Simulation summary

AuIn2AgSn [Amm2] by PBE (remark: doubtful) => electronic DOS in a window of about ±0.4 eV centered on the Fermi energy 0.380 states/eV per atom
TiSi [Cmmm] by PBE => electronic DOS in a window of about ±0.4 eV centered on the Fermi energy 0.634 states/eV per atom
BaSrPd$_4$As$_4$ [C2/m] by r2SCAN => electronic DOS in a window of about ±0.4 eV centered on the Fermi energy 0.439 states/eV per atom
orthorhombic PtSi, Zn-on-Pt substitution, substituted fraction x = 1/16 by PBE => electronic DOS in a window of about ±0.4 eV centered on the Fermi energy 0.274 states/eV per atom
ordered Si$_{0.5}$Sn$_{0.5}$ [R3m], Bi-on-Sn substitution (site 4 of 5), Bi doping level: 20% by PBE (remark: doubtful) => electronic DOS in a window of about ±0.4 eV centered on the Fermi energy 0.327 states/eV per atom
hcp Zr, substitutional Hf, Hf doping level: 4.17% by PBE => electronic DOS in a window of about ±0.4 eV centered on the Fermi energy 1.099 states/eV per atom
TiHfNbC3 [P3m1], N substituting for C (next to 3 Hf and 3 Nb), 16.7% N by PBE+SOC => electronic DOS in a window of about ±0.4 eV centered on the Fermi energy 0.273 states/eV per atom
MoAl$_5$ [P6$_3$22] by AM05 => electronic DOS in a window of about ±0.4 eV centered on the Fermi energy 0.202 states/eV per atom